compound, symmetry, case, theory, remark, result
Mg3CdTe4, P-43m, "Sb on Cd's site, an ordered alloy", DD-RSH-CAM, a charge may not be stable, highest stable charge state 3 e; minimum stable charge q_min -2 e
"α-quartz SiO₂(0001) slab with 2.8 HBr adsorbed per nm² of its initially bare, Si–O–Si-bridged face", -, simulation cell with a 1.44 nm² cross-section parallel to the surface, HSE06//r2SCAN+rVV10, "a rebuilt layer, which a real surface needn't reach", LUMO level of the upper half of the slab relative to vacuum -1.71 eV
clean ruthenium (0001) surface, -, "ordered monolayer of the phosphonic acid C12H27O3P (R-PO(OH)2 → RPO3H* + ½ H2, R = dodecyl), 3.97 molecules/nm², 1 per cell", rev-vdW-DF2, this kind of calculation missed its lab check, "d_SAM (top uncoated-surface atom to top adsorbate atom, excl. H) 14.0 angstrom"
the reaction SiBr2CH3* → SiBrCH3* + Br* on Si/Ti-terminated C54-TiSi2(131) (axes a < b < c), -, -, rev-vdW-DF2, -, "d(Si–Br) at the transition state for the bond being cleaved 2.89 angstrom; absolute value of the transition-state imaginary frequency, frozen slab 72 cm⁻¹; transition-state net Bader charge of the adsorbate -0.82 e; ΔZPE‡ (forward) -0.01 eV"
six-coordinate site of α-AlF₃(011̄2), -, "ligand transfer F* + HBr → Br* + HF, which hands Br to a top Al atom (originally bonded to 6 F), simulation cell with a 1.92 nm² cross-section parallel to the surface", ωB97M-V//r2SCAN+rVV10, r2SCAN+rVV10 missed its lab check on barriers; a higher saddle may lie on the way; a lower path may exist, "barrier height measured from the adsorbed state 1.12 eV; energy of the transition state relative to the isolated reactants 0.27 eV; reverse activation energy from the adsorbed products 1.38 eV; overall energy barrier, desorption included (largest energy rise from any state to any later state) 1.44 eV"
ZrSiO4, I41/amd, "Al on Si's site next to Al on Si's site, charge -1, spin 1/2, about Cs symmetry", PBEsol on HSE06 geometries, this charge is never the stable one, total spin population on the Al atoms -0.01 electrons; total spin population on the O atoms 1.04 electrons; total spin population on the Si atoms 0.00 electrons; total spin population on the Zr atoms -0.03 electrons
SiH₃CH₃ adsorbed on Si-terminated NbSi₂(101̄2) precovered with 5.2 I per nm², -, 1.53 nm² of surface per periodic cell, optB88-vdW//rev-vdW-DF2, the same calculation in rev-vdW-DF2 missed its lab check on clean surfaces; the surface itself rearranges; an adsorbed state may be short-lived; it binds differently on the clean surface, change in E_ads with respect to the pristine surface (positive = less strongly bound) 0.19 eV
Cl impurity at the coincidence-matched Mo(110)/bilayer-graphene heterointerface, -, "1 solute per 1.12 nm², 16:22 surface-cell coincidence, twist 6.2°, graphene strain -0.1% and -2.6%", r2SCAN+rVV10, "not checked against measurements; an idealized interface, with no sites tried inside the graphene; a lower, rearranged form isn't counted", free-surface segregation energy from a substitutional site in bulk Mo (negative if bound) (solute on the graphene fracture surface) -2.97 eV
rock salt GaN with Be on 8.33% of the cation sites and Ge on 8.33% of the cation sites, -, "stress-free, one quasi-random Ga40Be4Ge4N48 cell", DFT (PBEsol), the same calculation in r2SCAN+rVV10 missed its lab check, energy above the wurtzite phase 831.4 meV per formula unit
C₂H₄ on a-HfO₂ with 6.7 F per nm², -, "adsorbed as the whole molecule, 0.84 per square nanometre", ωB97M-V//r2SCAN+rVV10, "not checked against measurements; one small patch, and a learned potential made the glass; the surface is metastable, as it has a lower form", adsorption energy E_ads (negative = exothermic) -0.62 eV
amorphous indium gallium zinc oxide with an atomic ratio of In:Ga:Zn = 3:1:1, -, "O atom (bonded to 2 In and 1 Ga; to 3 In and 1 Ga without the defect; 3.16 Å from the defect) at an O vacancy (charge +2; the missing O was bonded to 4 In; nearest metals In at 2.2 Å, In at 2.5 Å, In at 2.6 Å, In at 2.7 Å and In at 3.1 Å)", HSE06 on r2SCAN geometries, such values missed their lab check; a learned potential made the glass, ¹⁷O QCC (C_Q) 5.11 MHz
orthorhombic CMo₂, "Pbcn, No. 60", "migration of the silver interstitial, axes a < c < b", DFT (r2SCAN), not checked against measurements, "migration barrier Em (∥ [001]) 0.73 eV; 3D migration barrier 1.94 eV; formation energy of the highest transition state for Ag migration, referenced to bulk Ag 7.65 eV"